Simulation summary

According to HISS, amorphous gallium zinc oxide (1:1 Ga:Zn) with one O replaced by Cl (O site with bond lengths of 1.92, 1.96 Å (O–Ga) and 2.00, 2.21 Å (O–Zn) before defect formation, εF at the CBM, μ = ½E(Cl2) and ½E(O2)) (remark: a learned potential made the glass; not checked against measurements; one site in one model; the ion has left its site, so it's more like an interstitial near a neutral vacancy; includes a lasting rearrangement of the glass) has a formation energy (charge -1) of 2.16 eV.
At the DD-PBE0 level, F on O's site in amorphous In-Ga-Zn oxide (In:Ga:Zn = 2:1:1) (at an O site originally bonded to Zn at 1.98 Å, In at 2.07 Å, In at 2.15 Å, In at 2.28 Å, Fermi level at the conduction band minimum, against ½F2 and ½O2) (remark: a learned potential made the glass; not checked against measurements; one site in one model) shows a formation energy (charge +1) of -0.90 eV and a formation energy (charge -1) of -0.59 eV.
According to rev-vdW-DF2, MoO2(CH3)Cl/Mo(111) (remark: this method missed its lab check; some starts fell apart, so it may be short-lived) has a formation energy (against Mo(s), CH4(g), HCl(g), H2O(g) and H2(g)) of -4.84 eV.
According to DD-PBE0, Cl on O's site in amorphous In-Ga oxide (In:Ga = 2:1) (at an O site originally bonded to In at 2.08 Å, In at 2.14 Å, In at 2.15 Å, In at 2.40 Å, Fermi level at the conduction band minimum, against ½Cl2 and ½O2) (remark: a learned potential made the glass; not checked against measurements; one site in one model) has a formation energy (charge +1) of 2.58 eV.
According to r²SCAN+rVV10//rev-vdW-DF2, CH2CCHC/Ir(111) (remark: the same calculation in rev-vdW-DF2 missed its lab check) has a formation energy (against CH4(g) and H2(g)) of 3.83 eV.
According to r²SCAN+rVV10//rev-vdW-DF2, the CH3N/TiSi(210) adsorption system (Si-terminated surface, crystal axes chosen so that b < c < a) (remark: the same calculation in rev-vdW-DF2 missed its lab check) has a formation energy (against CH4(g), NH3(g) and H2(g)) of 0.01 eV.
At the r²SCAN+rVV10//rev-vdW-DF2 level, CC(O)CHC(C)O adsorbed on Rh(211) precovered with 5.6 O per nm² (1.07 nm² cell) (remark: the same calculation in rev-vdW-DF2 missed its lab check on clean surfaces; the layer rearranges into a higher form than its reference, and a lower one may exist; the search may have missed a lower arrangement of the layer; the slab's lower magnetic state isn't used) shows a formation energy (against CH4(g), H2O(g) and H2(g)) of 7.97 eV and a change in adsorption energy from the clean surface (positive if weaker) of 1.68 eV.
At the rev-vdW-DF2 level, HCOO adsorbed on Ru(0001) precovered with 1.3 (EtCp) per nm² (1.59 nm² cell) (remark: this method missed its lab check on clean surfaces) shows a formation energy (against H2O(g), CH4(g) and H2(g)) of 0.59 eV.
According to HSE06 (relaxed in HSE06), interstitial O in amorphous InGaZnO4 (at a site where it rests at charge 0 as a peroxide ion, with O bonded to Ga at 1.88 Å, Zn at 2.07 Å, and O bonded to Zn at 2.00 Å, Zn at 2.22 Å, Fermi level at the conduction band minimum, against ½O2) (remark: a learned potential made the glass; not checked against measurements, and a related check on crystals missed; one site in one model) has a formation energy (charge 0) of 1.16 eV and a formation energy (charge -1) of 0.51 eV.
According to r²SCAN+rVV10//rev-vdW-DF2, COH(ads) on the mixed Sc–Si termination of ScSi(010) (unit cell edges c < a < b) (remark: the same calculation in rev-vdW-DF2 missed its lab check; the program warned about an electronic state; some starts fell apart, so it may be short-lived) has a formation energy (against CH4(g), H2O(g) and H2(g)) of 2.32 eV.
According to r²SCAN, an O vacancy near the interface of monoclinic-phase HfO2(001) on an amorphous SiO2 layer (3.4 Å into the monoclinic HfO2 from interface 1, at a site bonded to 3 Hf, Fermi level at the VBM of monoclinic HfO2, against O2 molecules) (remark: one site in one model; not checked against measurements) has a formation energy (charge 0) of 6.74 eV, a formation energy (charge -1) of 11.37 eV and a formation energy (charge -2) of 15.76 eV.
According to HISS, H interstitial near the amorphous ZrO2/amorphous Al2O3 interface (on the a-Al2O3 side, 2.2 Å from interface 1, bonds: 1 O at charge +1, 1 Al at charge -1, Fermi level at the valence band maximum of a-ZrO2, chemical potential from H2 molecules) (remark: one site in one model; the H stays a proton, with its electrons on the stack's own atoms; not checked against measurements) has a formation energy (charge 0) of 1.17 eV.